compound  symmetry  case  theory  DOS within ~0.4 eV of EF [states/eV per atom]
Al5Si  P31m  -  GGA-PBEsol  0.439
Fe2Si3  P-3m1  Al replacing Fe, 1 in 18  r²SCAN  0.502